Simulation summary

clean Ru(0001) vs. β-Si3N4(0001) (6.0 OH/nm², 6.0 NH/nm²), initial uptake of (ethylcyclopentadienyl)(pyrrolyl)ruthenium with no inhibitor, 10 Pa precursor partial pressure; transition-state theory on optB88-vdW//r²SCAN+rVV10 (no better than guessing on published processes) (remark: r2SCAN+rVV10 missed its lab check on sticking probabilities; first steps on ideal surfaces, not a film's selectivity; the slab has a lower form; this approach missed its lab check on selectivity; uptake on Ru(0001) may be too high); orders of magnitude in uptake-rate ratio, Ru(0001) over hydroxylated Si3N4, at 150 °C: 8.2; orders of magnitude in uptake-rate ratio, Ru(0001) over hydroxylated Si3N4, at 250 °C: 6.6; orders of magnitude in uptake-rate ratio, Ru(0001) over hydroxylated Si3N4, at 350 °C: 5.7